First-principles data

RhNiAgAl3 in Amm2, No. 38; BEEF-vdW; atomic volume: 14.1 Å^3/atom
SrCaLa2CoTe2O12 in R3, No. 146; MACE-MPA-0 (machine-learned potential); atomic volume: 13.2 Å^3/atom
ZrVPd2Si4 in Pmmm; WC; atomic volume: 14.4 Å^3/atom
GeH3Cl in Cmc2_1, No. 36, pressure: 4 GPa; r2SCAN+D3(BJ)-ATM; atomic volume: 12.7 Å^3/atom
Cd5HgS3TeSe2 in Cm, No. 8; Stillinger-Weber (force field); atomic volume: 27.2 Å^3/atom
Sr2SiCN4 in C2/m, No. 12, -1.6% equibiaxial strain in (001); PBEsol; atomic volume: 17.8 Å^3/atom
VNb2WSe8 in Pmm2, No. 25; HSE06+D3(BJ); atomic volume: 19.8 Å^3/atom
Cs2InSb in P21/m, -0.5% uniaxial strain along [010]; r2SCAN; atomic volume: 49.6 Å^3/atom